compound & case & functional & remark & result \\
\hline
CH2 adsorbed on Rh(111) precovered with 1.3 hfac per nm² & 1.57 nm² cell, hfac: hexafluoroacetylacetonate & RPBE//rev-vdW-DF2 & the same calculation in rev-vdW-DF2 missed its lab check on clean surfaces & reaction energy of formation from gaseous CH4 and gaseous H2 1.22 eV \\
cyclo[CCHCH(O)CHCH] surface species on iridium (100) & - & optB88-vdW//rev-vdW-DF2 & the same calculation in rev-vdW-DF2 missed its lab check & formation energy w.r.t. H2O(g) + CH4(g) + H2(g) 5.01 eV \\